Computed values

With r2SCAN+rVV10, we obtain for Sc2Ba3O5Cl2 in I4/mmm a magnetization M of 0.00 μB per atom.
With r2SCAN+rVV10, we obtain for CdI2 in P4_2/nmc a magnetization M of 0.00 μB per atom.
With DFT (r2SCAN), we obtain for RbKWO4 in C2/m a magnetization M of 0.00 μB per atom.
With DFT (r2SCAN), we obtain for ZnTh2Sb2N2 in C2 a magnetization M of 0.00 μB per atom.
Calculations on TiInSBr5 in P-1 with r2SCAN+rVV10 yield a magnetization M of 0.00 μB per atom.
With DFT (r2SCAN), we obtain for IrCa3O in Pm-3m a magnetization M of 0.00 μB per atom.
With r2SCAN+rVV10, we obtain for PbKBr3 in R-3 a magnetization M of 0.00 μB per atom.
With r2SCAN+rVV10, we obtain for PdLaSbO6 in P312 a magnetization M of 0.00 μB per atom.
Calculations on PtBaRa in F-43m with r2SCAN+rVV10 yield a magnetization M of 0.00 μB per atom.
With DFT (r2SCAN), we obtain for LaAlSi in P4/nmm (remark: the magnetic order is undecided) a magnetization M of 0.04 μB per atom.
With DFT-PBEsol, we obtain for CuNiHo2Sb2 in P-4m2 (remark: 4f moments left out) a magnetization M of 0.00 μB per atom.
With DFT (r2SCAN), we obtain for Pt2Pr3 in R-3 (remark: 4f moments left out) a magnetization M of 0.00 μB per atom.
Calculations on Al2ZnLi2O5 in C2/m with DFT (r2SCAN) yield a magnetization M of 0.00 μB per atom.
Calculations on PtYLu2 in Pnma with BEEF-vdW yield a magnetization M of 0.00 μB per atom.
With DFT (r2SCAN), we obtain for NbScMg2O6 in R3 a magnetization M of 0.00 μB per atom.
With r2SCAN+rVV10, we obtain for demicheleite-(Cl) (BiSCl) a magnetization M of 0.00 μB per atom.